r2SCAN run on Ge-alloyed polar Pca2₁ Hf0.75Zr0.25O2 with Ge on 6.25% of cation sites, zero external stress, one Hf23Zr7Ge2O64 SQS supercell, one domain, index 1 for the long axis and 3 for the polar axis, pointing along P relative to fluorite (remark: not checked against measurements) finished: elastic tensor component C11 = 276 GPa, elastic tensor component C22 = 388 GPa, elastic tensor component C33 = 389 GPa, elastic tensor component C23 = 132 GPa, elastic tensor component C13 = 76 GPa, elastic tensor component C12 = 109 GPa
LDA run on polar orthorhombic (Pca21) HfO2 with La on 12.5% of the cation sites and Mo on 6.25% of the cation sites, stress-free, one quasi-random Hf26La4Mo2O64 cell, single domain, axis 1 the long one and 3 along the polarization as counted from fluorite (remark: not checked against measurements) finished: elastic tensor component C11 = 318 GPa, elastic tensor component C22 = 349 GPa, elastic tensor component C33 = 350 GPa, elastic tensor component C23 = 137 GPa, elastic tensor component C13 = 116 GPa, elastic tensor component C12 = 137 GPa
LDA run on wurtzite GaN co-doped with Be (16.7% of cation sites) and Ge (16.7% of cation sites), zero stress, one Ga32Be8Ge8N48 special quasirandom structure (SQS), single-domain (remark: not checked against measurements) finished: elastic tensor component C11 = 369 GPa, elastic tensor component C12 = 128 GPa, elastic tensor component C13 = 95 GPa, elastic tensor component C33 = 409 GPa, elastic tensor component C44 = 101 GPa
HSE06 run on polar orthorhombic (Pca21) Hf0.5Zr0.5O2 with Na on 6.25% of the cation sites and compensating vacancies on 4.69% of the O sites, stress-free, one quasi-random Hf15Zr15Na2O61 cell, single domain, axis 1 the long one and 3 along the polarization as counted from fluorite (remark: not checked against measurements) finished: elastic tensor component C11 = 277 GPa, elastic tensor component C22 = 368 GPa, elastic tensor component C33 = 383 GPa, elastic tensor component C23 = 127 GPa, elastic tensor component C13 = 96 GPa, elastic tensor component C12 = 132 GPa